Calculated properties

When Mg in place of Ti at the 180° domain wall on (100) in tetragonal PbTiO3 (with a and b clamped to SrTiO3, charge -2, defect at (0.5, 0.5, 0.5) of the non-polar parent's cell, one defect per 65 Å² of wall, wall moving held flat) is calculated with HSE06 on r²SCAN+rVV10 geometries (remark: not checked against measurements; may not be converged with the cell's length), the total barrier to moving the same area of domain wall with no defect present is 0.402 eV.
When the reaction Al-O + H2O → Al-OH + H-O of one molecule with one Al-O bond in MgAl2O4 (amorphous) (at one 1.84 Å bond picked for a low transition state, with the attacked Al bonded to 5 O, and the leaving O to 2 Al and 1 Mg at angles of 94° and 141° to the bond, before the molecule comes) is calculated with r²SCAN+rVV10 (remark: a learned potential made the glass), the net atomic charge on the attacked Al (Bader) is 2.49 e and the AIM charge on the departing oxygen atom is -1.64 e.
We ran ωB97M-V//ωB97X-D3(BJ) on the gas-phase dissociation TeCl(NEtMe)⁻ → Te(NEtMe) + Cl⁻ (remark: not checked against measurements) and found that its E_diss at 0 K is 0.66 eV.
When the asymmetric 46.8° grain boundary (1 -12 8)/(14 -3 2) (Σ19) in CsCl-type NiAl is calculated with r²SCAN + Landauer transport (remark: this method missed its lab check on pure metals' clean boundaries; a form of nearly equal energy has another resistance), the RA is 0.775 fΩ m², the average probability that an electron coming from the (1 -12 8) grain is reflected is 45.0 %, the average probability that an electron coming from the (14 -3 2) grain is reflected is 42.9 % and the specific Landauer conductance (per unit area) is 0.5665 ×10¹⁵ S/m².
We ran r²SCAN+SOC on rutile PtO2 (r2SCAN structure) (remark: it has a gap, or nearly one, in some functional, so may be no metal; the lattice has imaginary phonons at 295 K in one or more functionals) and found that its areal ballistic conductance for transport normal to the (001) plane is 0.139 ×10¹⁵ S/m², its areal ballistic conductance for transport normal to the (100) plane is 0.145 ×10¹⁵ S/m², its areal ballistic conductance for transport normal to the (110) plane is 0.144 ×10¹⁵ S/m², its areal ballistic conductance for transport normal to the (101) plane is 0.142 ×10¹⁵ S/m² and its areal ballistic conductance for transport normal to the (111) plane is 0.144 ×10¹⁵ S/m².
When the silyl-transfer reaction GeCl4 + SiH4 → GeCl3SiH3 + HCl in the gas phase is calculated with transition-state theory with Eckart tunneling on CCSD(T)//ωB97X-D3(BJ) (remark: not checked against measurements; its basis overbinds saddles with such heavy atoms, so the barrier is probably too low), the log₁₀ of the second-order rate constant (cm³ molecule⁻¹ s⁻¹) in the infinite-pressure limit at 100 °C is -47.3, the log₁₀ of the second-order rate constant (cm³ molecule⁻¹ s⁻¹) in the infinite-pressure limit at 200 °C is -39.9, the log₁₀ of the second-order rate constant (cm³ molecule⁻¹ s⁻¹) in the infinite-pressure limit at 300 °C is -35.1 and the log₁₀ of the second-order rate constant (cm³ molecule⁻¹ s⁻¹) in the infinite-pressure limit at 400 °C is -31.6.
When the isolated neutral Ca–Rb diatomic system (lowest electronic state found, relative to the separate atoms) is calculated with scalar-relativistic CCSD(T) (remark: not checked against measurements), the potential energy of interaction with the atoms 0.9 Å apart is 214.3 eV, the potential energy of interaction with the atoms 1 Å apart is 144.0 eV, the potential energy of interaction with the atoms 1.1 Å apart is 100.6 eV, the potential energy of interaction with the atoms 1.2 Å apart is 71.57 eV, the potential energy of interaction with the atoms 1.3 Å apart is 51.22 eV and the potential energy of interaction with the atoms 1.4 Å apart is 37.23 eV.
We ran r²SCAN on HSE06 geometries on a defect pair of carbon on the oxygen site and carbon on the oxygen site (C_O–C_O) in alpha-quartz SiO2 (charge -1, spin 1/2, about C1 symmetry, nucleus: O with 2 Si at 1.59 to 1.63 Å, 3.66 Å from the atom with the most spin) and found that its oxygen-17 quadrupole coupling constant (QCC) is -5.21 MHz and its net spin within the atom's Voronoi cell is 0.016 electrons.
We ran rev-vdW-DF2 on subsurface interstitial O under the Al-terminated γ-TiAl(110) surface (indices of the four-atom cell, 1.5 O atoms/nm², most stable site 2.15 to 5 Å deep) and found that its O height above the topmost atoms of the clean surface is -5.51 Å, its shortest d(O–Al) is 1.85 Å, its shortest d(O–Ti) is 2.06 Å and its partial charge on O from Bader analysis is -1.59 e.
We ran r²SCAN+rVV10 on Al adatom on freestanding h-BN monolayer with a B vacancy, biaxially stretched by 4% (remark: this method missed its lab check) and found that its adsorption energy at the most stable site, relative to the isolated atom (positive = bound) is 11.91 eV, its relative energy of the deepest site (zero: Al atom in its bulk) is -8.18 eV and its energy at the most stable site relative to an adatom on the pristine sheet is -11.52 eV.
When the second transition state in the aqueous cleavage of the Ge-N bond of Ge(OH)3-NH2 (a cluster model of the oxidised surface of a nitride of Ge) by H3PO4 (3 further explicit waters, etchant at 1 mol/L, associative path; at this point: Ge-N breaks) is calculated with ωB97M-V/SMD//B3LYP-D4, the WBI of the Ge–N bond to the leaving group is 0.07, the IAO partial charge of the central Ge is 1.78 e and the q_IAO(leaving N) is -0.86 e.
When the gas-phase reaction Mg(iBu)2 → Mg(iBu) + iBu is calculated with a collision-limit estimate on CCSD(T)//PBE0-D3(BJ) (remark: not checked against measurements), the upper-bound log10 k(p→∞) at 200 °C, with k in s⁻¹ is -7.7, the upper-bound log10 k(p→∞) at 300 °C, with k in s⁻¹ is -2.8 and the upper-bound log10 k(p→∞) at 400 °C, with k in s⁻¹ is 0.6.
When hydrogen on the oxygen site (H_O) in Ga1 In1 O4 Zn1 (space group R3m) (ordered model, (1 Ga + 3 Zn)-coordinated O site, charge +1, no free-carrier scattering, 1e20 defects/cm³) is calculated with PBEsol (partly with r²SCAN force constants) + T-matrix and Boltzmann transport (remark: the same calculation in r2SCAN missed its lab check on dopants that give free carriers; the defect's scattering is probably a little low; the real, disordered material conducts heat much less well), the mean phonon-defect scattering rate at 0.5 THz (force-constant perturbation only) is 0.012 ns⁻¹, the mean phonon-defect scattering rate at 1 THz (force-constant perturbation only) is 0.21 ns⁻¹, the mean phonon-defect scattering rate at 1.5 THz (force-constant perturbation only) is 1.6 ns⁻¹, the mean phonon-defect scattering rate at 2 THz (force-constant perturbation only) is 20 ns⁻¹, the mean phonon-defect scattering rate at 3 THz (force-constant perturbation only) is 71 ns⁻¹ and the mean phonon-defect scattering rate at 4 THz (force-constant perturbation only) is 50 ns⁻¹.
When Gd-doped wurtzite GaN with Gd on 50% of cation sites (stress-free, one quasi-random Ga24Gd24N48 cell) is calculated with DFT-LDA (remark: not checked against measurements), the longitudinal wave velocity along the c axis at constant electric displacement is 5.26 km/s.
When gaseous MoOBr2 (name: dibromooxomolybdenum) is calculated with ωB97M-V without VV10//ωB97X-D3(BJ), the electric dipole moment is 0.13 D.
When the gas-phase dissociative ionization e⁻ + HfCl(OH)2 → HfCl(OH) + OH⁺ + 2 e⁻ is calculated with r²SCAN-D4//ωB97X-D3(BJ) (remark: not checked against measurements; the spin-orbit correction may lower a closed shell slightly too much), the thermochemical threshold Eth(0 K) is 18.73 eV.
When H2O adsorbed on amorphous Al2O3 with 7.2 OH per nm² (coverage 0.90 per nm², intact) is calculated with r²SCAN+rVV10 (remark: one small patch, and a learned potential made the glass; the surface is metastable, as it has a lower form), the deformation energy of the surface is 0.48 eV, the adsorbate preparation energy is 0.05 eV, the interaction energy (E_int) of the distorted fragments, adsorbate and surface is -1.49 eV, the non-local van der Waals contribution to the adsorption energy is -0.18 eV, the change in zero-point energy upon adsorption is 0.12 eV and the highest harmonic vibrational frequency of the adsorbate is 3723 cm⁻¹.
When wurtzite Al0.67Sc0.33N alloyed with Ca and Si at 4.17% and 4.17% of the cation sites, respectively (stress-free, one quasi-random Al28Sc16Si2Ca2N48 cell) is calculated with DFT (PBEsol), the ε11^S (static, ⊥ c) is 10.28 and the low-frequency dielectric constant for E ∥ c, clamped cell is 13.80.
When the reaction 1/2 H2(g) → H(surface) on H-adsorbed wurtzite ZnO(10-10) (1.5 atoms/nm², initially bare) (1.34 nm² cell) is calculated with HSE06//r²SCAN+rVV10 (remark: not checked against measurements), the cumulative average reaction energy up to this coverage, starting from zero is -0.29 eV.
We ran ωB97X-D3(BJ) (ωB97X-V for some structures) on the gas-phase reaction Ru(cymene) + Si(OH)4 → RuH(OSi(OH)3)(cymene) (second reactant: a molecular model of a silanol, in a model with no Si-H; surface modeled: silica; cymene: p-cymene) and found that its entropy of reaction at 298 K and 1 bar is -205.0 J/(mol K) and its ZPE correction to ΔH_rxn is 4.9 kJ mol⁻¹.
We ran DFT (r2SCAN) on ZrO2 in the tetragonal P42/nmc structure with Gd replacing 6.25% of the cations, charge-balanced by vacancies on 1.56% of the O sites (clamped to the polar phase's (111) plane at +3% biaxial strain, in its own lowest orientation, one quasi-random Zr30Gd2O63 cell) (remark: not checked against measurements; the tetragonal cell is distorted, and is tetragonal only on average) and found that its ⟨ε∞⟩ is 4.91.
We ran r²SCAN on r²SCAN+rVV10 geometries on a C atom (bonded to H, 2 C and Hf; one of 5 alike) of intact adsorbed HfCp(NMe2)3 on bare Cu(111) slab (coverage 0.67 per nm²) and found that its net Bader charge of the carbon atom in the ground state is -0.19 e and its CLS_max − CLS_min for C 1s over like atoms (initial state) is 0.09 eV.
We ran r²SCAN+rVV10 on the reaction Ti-O + H2O → Ti-OH + H-O of one molecule with one Ti-O bond in SrTiO3 (amorphous) (at one 1.83 Å bond picked as typical, with the attacked Ti bonded to 5 O, and the leaving O to 2 Ti and 2 Sr at angles of 90°, 94° and 129° to the bond, in the product) (remark: a learned potential made the glass; other bonds change too; the attacked bond doesn't fully break) and found that its net atomic charge on the attacked Ti (Bader) is 2.28 e, its AIM charge on the departing oxygen atom is -1.36 e, its AIM charge on the oxygen atom from the reactant molecule is -1.33 e and its Bader effective charge of the H atom that undergoes transfer is 0.62 e.
We ran transition-state theory on optB88-vdW//r²SCAN+rVV10 (no better than guessing on published processes) on the initial uptake of tetrakis(dimethylamido)molybdenum with no inhibitor on clean (110) surface of molybdenum in comparison with amorphous SiO2 bearing 4.1 OH per square nanometer (precursor at 10 Pa) (remark: r2SCAN+rVV10 missed its lab check on sticking probabilities; first steps on ideal surfaces, not a film's selectivity; one patch of a glass that a learned potential made; the slab has a lower form; this approach missed its lab check on selectivity; uptake on Mo(110) may be too high; uptake on SiO2 may be too high) and found that its log10 of the ratio of the uptake rate on Mo(110) to that on SiO2 at 150 °C is 0.0, its log10 of the ratio of the uptake rate on Mo(110) to that on SiO2 at 250 °C is 0.0 and its log10 of the ratio of the uptake rate on Mo(110) to that on SiO2 at 350 °C is 0.0.